SCAN predicts that CaAgTeI [R-3m] has an average electron effective mass of 0.30 m₀.
r²SCAN+D3(BJ)-ATM predicts that MgLa2SiO6 [R-3] has an average electron effective mass of 0.87 m₀.
DFT-PBEsol gives LaHS2 [P21/m] an average electron effective mass of 1.58 m₀.
BEEF-vdW gives ordered In0.8Al0.2Sb0.2P0.8 [Imm2] an average electron effective mass of 0.04 m₀.
DFT-HSE06 predicts that Fr2TlInI6 [Fm-3m] has an average electron effective mass of 0.27 m₀.
MVS gives Zn2GeSiN4 [I-42m] an average electron effective mass of 0.27 m₀.
HLE17 predicts that InGaAl4As6 [P3m1] has an average electron effective mass of 0.10 m₀.
rev-vdW-DF2 gives TaNb2Se6H3 [Cm] (remark: doubtful) an average electron effective mass of 0.64 m₀.
DFT-r2SCAN gives hafnium germanate [C2/m] an average electron effective mass of 0.48 m₀.
DFT-r2SCAN gives Lu4N2S2Se [C2/m] an average electron effective mass of 1.11 m₀.
mBJ gives CsMgCuSe2 [Cmme] an average electron effective mass of 0.45 m₀.
optPBE-vdW predicts that ordered Mg0.5Cd0.5Se0.75S0.25 [P1] has an average electron effective mass of 0.14 m₀.